Computed values

TiNb2Cr (space group P4/mmm) (in the unit cell of TiV2Cr) was studied in r²SCAN, where its density of states within about 0.2 eV of the Fermi level equals 1.091 states/eV per atom and its mean Fermi velocity equals 4.471 10⁵ m/s.

Within revTPSS, HfCo2Ga (space group Fm-3m) (ε_[111] = -1%, uniaxial) is found to have a density of states within about 0.2 eV of the Fermi level of 0.350 states/eV per atom, a mean Fermi velocity of 3.978 10⁵ m/s, a spin polarisation near the Fermi level of 91.84 % and a largest spin moment on one atom of 0.610 μB.

AuSb (space group Cmcm) was studied in SOGGA (remark: doubtful: it relaxed to a cell whose proportions differ from the given one's by over 8%), where its density of states within about 0.2 eV of the Fermi level equals 0.411 states/eV per atom, its mean Fermi velocity equals 8.614 10⁵ m/s, its Drude plasma energy (mean over directions) equals 6.856 eV and its resistivity times mean free path, ρλ (mean over directions) equals 10.94 10⁻¹⁶ Ω m².

Within optPBE-vdW, In2Al3N3P2 (space group R3m) is found to have a density of states within about 0.2 eV of the Fermi level of 0.087 states/eV per atom.

Sc2ZrZnN (space group P4/mmm) was studied in GGA-PBEsol, where its density of states within about 0.2 eV of the Fermi level equals 0.399 states/eV per atom, its shear modulus (Hill average) equals 94.14 GPa, its Young's modulus (Hill average) equals 226.8 GPa, its elastic constant C11 equals 256.9 GPa, its elastic constant C12 equals 55.58 GPa and its elastic constant C13 equals 54.97 GPa.

SnGe (space group R-3m) ((0001)-plane biaxial strain: +1%) was studied in GGA-PBEsol, where its density of states within about 0.2 eV of the Fermi level equals 0.185 states/eV per atom, its mean Fermi velocity equals 5.139 10⁵ m/s, its energy relative to the unstrained cell equals 1.499 meV/atom and its mean in-plane stress, positive in tension equals 0.888 GPa.

La5Ag (space group P4/mmm) was studied in MS-B86bl, where its density of states within about 0.2 eV of the Fermi level equals 1.471 states/eV per atom.

Within GGA-PBEsol, TiPd2Cd (space group P4/mmm) (on the lattice of TiPd2In) is found to have a density of states within about 0.2 eV of the Fermi level of 0.998 states/eV per atom, a mean Fermi velocity of 2.697 10⁵ m/s, a Drude plasma energy (mean over directions) of 4.279 eV, a Drude plasma energy (in the basal plane) of 4.456 eV, a Drude plasma energy (along c) of 3.901 eV and a resistivity times mean free path, ρλ (mean over directions) of 10.11 10⁻¹⁶ Ω m².